compound; space group; method; density of electronic states g(E) within roughly 0.4 eV on either side of the Fermi level [states/eV per atom]
orthorhombic La2AuCu4Si3; C222; WC; 0.435